Simulation summary

Q: What does MS1 give for Na2POF5 (Imm2)?
A: The energy of formation is -2.53 eV/atom.

Q: What does DFT-PBEsol give for B2CdO6Si (R-3)?
A: The elastic Debye temperature is 658.3 K.

Task: estimate the DFT-r2SCAN result for AlGaPd2 (P4/mmm).
Answer: volume 14.3 Å³/atom

Q: What does DFT-PBEsol give for Cd3Se2Sn2Te3 (R3m) (at the lattice parameters of Pb3Sn2Se2Te3)?
A: The mean distance to the nearest neighbour is 2.900 Å and the mean distance from the Cd site to its 6 nearest neighbours is 3.104 Å.

Task: estimate the DFT-HSE06 result for Ag2Al3Cu3 (R32).
Answer: density of states within about 0.2 eV of the Fermi level 0.239 states/eV per atom

Q: What does MACE-MPA-0 (machine-learned potential) give for GaHgKSe4Zn (I-4) (remark: doubtful: the cell and its end members may not have kept one structure)?
A: The energy of mixing from KZn2GaSe4 and KHg2GaSe4 in the I-4 structure is 5.842 meV/atom.

Task: estimate the MACE-MPA-0 (machine-learned potential) result for Cu3NaO2 (P-3m1).
Answer: energy of formation -0.67 eV/atom

Task: estimate the DFT-PBEsol result for CdInPS (R3m).
Answer: bulk modulus 64 GPa

Task: estimate the PET-OMat-S (machine-learned potential) result for CdTe5Zn4 (P3m1) (under biaxial strain of +2% in the (0001) plane, other dimensions fixed).
Answer: energy relative to the unstrained cell 7.222 meV/atom and mean in-plane stress, positive in tension 1.772 GPa

Q: What does DD-r2SCANH give for Cl3InK (R3)?
A: The computed band gap is 4.39 eV.

Q: What does AM05 give for Sc3Co6ZnIn2 (C2/m) (remark: doubtful: it includes the strain energy of another functional's geometry)?
A: The energy of formation is -0.21 eV/atom.

Task: estimate the DFT-r2SCAN result for MgO3V (Cmcm) (biaxially strained by +1.6% in the (100) plane).
Answer: lowest optical phonon at the zone centre (negative if imaginary) 104.3 cm⁻¹